First-principles data

Within r²SCAN, the praseodymium manganese copper antimonide Pr<sub>2</sub>Mn<sub>3</sub>Cu<sub>9</sub>Sb<sub>7</sub> (No. 174) is found to have a volume of 19.0 Å³ per atom.
MgZnSeS (P3m1) was studied in r²SCANh, where its volume equals 22.8 Å³ per atom.
Within r²SCAN, the magnesium zinc telluride Mg<sub>2</sub>ZnTe<sub>3</sub> (No. 36) is found to have a volume of 32.0 Å³ per atom.
Within r²SCAN, AsS<sub>5</sub>Sc<sub>6</sub> (No. 12) is found to have a volume of 18.2 Å³ per atom.
Ca<sub>2</sub>CuGa intermetallic (No. 11) was studied in GGA-PBEsol, where its volume equals 24.4 Å³ per atom.
the iron nickel arsenide FeNiAs<sub>4</sub> (No. 10) was studied in r²SCAN, where its volume equals 15.7 Å³ per atom.
Within r²SCAN, HfZr<sub>3</sub> intermetallic (No. 187) is found to have a volume of 22.9 Å³ per atom.
Within r²SCAN+rVV10, BeCN<sub>2</sub> (No. 119) is found to have a volume of 9.4 Å³ per atom.